Computed values

| Compound | Case | Method | Remark | Adsorption energy for molecular (undissociated) adsorption, negative if favourable [eV] |
|---|---|---|---|---|
| amorphous Al2O3 with 7.2 OH per 100 Å² of surface | bis(acetylacetonato)dioxomolybdenum adsorbed on a full inhibitor layer of (dimethylamino)trimethylsilane (bound by SiMe3(NMe2) + H* → SiC3H9* + C2H7N; 2.7 per nm²), less one molecule per cell,, 1.11 nm² cell | optB88-vdW//r²SCAN+rVV10 | not checked against measurements; crowded by its periodic images; one patch of a glass that a learned potential made; the slab has a lower form | -1.83 |
| amorphous MoO3 with 4.1 OH per nm² (a model of molybdenum's native oxide), carrying the product of Ru(dmbd)(CO)3 → Ru(dmbd)(CO)2* + CO | H2 adsorbed, 1.46 nm² cell | rev-vdW-DF2//r²SCAN+rVV10 | not checked against measurements; one patch of a glass that a learned potential made; the precursor's own reaction is doubtful | 0.15 |